Compound & Space group & System & Functional & Remark & Mean Fermi velocity vF [×10⁵ m/s] \\
\hline
ZrCu2Cd & Fm-3m & at the r2SCAN equilibrium geometry & LAK & - & 6.07 \\
BaPtP & P213 & r2SCAN structure & LAK & - & 3.12 \\
thiospinel CuIr2S4 & - & at the r2SCAN equilibrium geometry & LAK & - & 2.49 \\
YRuGa3 & Pm-3m & at the r2SCAN equilibrium geometry & r2SCAN + spin-orbit coupling & - & 4.88 \\
NbPd2 & Immm & r2SCAN-optimized geometry with lattice parameters a < b < c & r2SCAN + spin-orbit coupling & - & 6.16 \\
Ti2Sn3 & Cmce & r2SCAN cell and atomic positions, with b > c > a & r2SCAN + spin-orbit coupling & - & 3.38 \\
B2 AuZn & - & at the r2SCAN equilibrium geometry & r2SCAN meta-GGA & the lattice has imaginary phonons at 295 K in one or more functionals & 15.8 \\
RbCu4Se3 & P4/mmm & at the r2SCAN equilibrium geometry & HSE06 hybrid DFT & - & 4.46 \\
Mg2Rh & I4/mmm & at the r2SCAN equilibrium geometry & r2SCAN meta-GGA & - & 8.31 \\
LuPdAl & P-62m & at the r2SCAN equilibrium geometry & LAK & - & 5.92 \\
LuAuGe & P63mc & at the r2SCAN equilibrium geometry & DFT (PBEsol) & - & 4.27 \\
alpha2-Au3Zn & - & r2SCAN-relaxed structure, c < b < a & LAK & - & 10.1 \\
Sc2MgGa2 & P4/mbm & at the r2SCAN equilibrium geometry & r2SCAN meta-GGA & - & 4.00 \\
Pd5HgP & P4/mmm & at the r2SCAN equilibrium geometry & DFT (PBEsol) & - & 6.20 \\
La2NiGa10 & I4/mmm & r2SCAN structure & r2SCAN meta-GGA & - & 6.90 \\
KRh2P2 & I4/mmm & at the r2SCAN equilibrium geometry & HSE06 hybrid DFT & - & 7.19 \\
KAu4In6 & P-6m2 & r2SCAN structure & HSE06 hybrid DFT & - & 10.5 \\
BaCuP & P63/mmc & at the r2SCAN equilibrium geometry & r2SCAN + spin-orbit coupling & - & 4.18 \\
Heusler LuNi2Sn & Fm-3m & r2SCAN structure & DFT (PBEsol) & - & 4.16 \\
Ba2Pd5Ge4 & Cmce & r²SCAN geometry, c < a < b setting & r2SCAN + spin-orbit coupling & - & 4.14 \\
CsCl-type MgTl & - & at the r2SCAN equilibrium geometry & r2SCAN + spin-orbit coupling & - & 14.8 \\
YCu4In & F-43m & at the r2SCAN equilibrium geometry & DFT (PBEsol) & its Fermi surface is small, so slight doping could change this greatly & 4.58 \\
δ′-niobium mononitride & - & at the r2SCAN equilibrium geometry & r2SCAN + spin-orbit coupling & - & 4.91 \\
LaCu2Ge2 & I4/mmm & at the r2SCAN equilibrium geometry & r2SCAN + spin-orbit coupling & - & 8.00 \\
TiIrSi & Pnma & r2SCAN structure, axes b < a < c & LAK & - & 2.29 \\
TaRh2 & Pnma & relaxed using the r2SCAN functional, b the shortest axis and c the longest & HSE06 hybrid DFT & - & 4.21 \\
AuCu3-type YPt3 & - & at the r2SCAN equilibrium geometry & DFT (PBEsol) & - & 5.17 \\
NiZnSb & F-43m & at the r2SCAN equilibrium geometry & r2SCAN meta-GGA & - & 9.21 \\
alpha-thallium metal & - & at the r2SCAN equilibrium geometry & r2SCAN meta-GGA & - & 13.1 \\
LaOs4As12 & Im-3 & r2SCAN structure & LAK & - & 2.75 \\
Lu4C7 & P21/c & r2SCAN cell and atomic positions, with b > c > a & LAK & its Fermi surface is small, so slight doping could change this greatly; it has a gap, or nearly one, in some functional, so may be no metal & 3.39 \\
tetragonal moly disilicide & - & at the r2SCAN equilibrium geometry & r2SCAN + spin-orbit coupling & - & 6.40 \\